Simulation summary

| crystal | system | functional | remark | result |
|---|---|---|---|---|
| [Cu(C2H4N4)(H2O)2]⁺ dissolved in water | T-shaped, singlet, ligand bound by 1 ring N, protonated at ring N; ligand, in any protonation state: 3-amino-1,2,4-triazole | B3LYP-D4/C-PCM with 12 explicit outer waters | a structure keeps a stray imaginary mode | avg. d(Cu–N_ring) 1.937 Å; average Cu–O distance to the coordinated water molecules 2.176 Å; hydrogen-bond number NHB (donor: solute, acceptor: outer waters) 7; number of hydrogen bonds accepted from outer-sphere water molecules 2 |
| Cu(CH2N5)2⁻ (aq) | linear, singlet, ligand bound by 2 ring N; ligand, in any protonation state: 5-aminotetrazolate | B3LYP-D4/C-PCM with 12 explicit outer waters | - | avg. d(Cu–N_ring) 1.882 Å; hydrogen-bond number NHB (donor: solute, acceptor: outer waters) 2; number of hydrogen bonds accepted from outer-sphere water molecules 7 |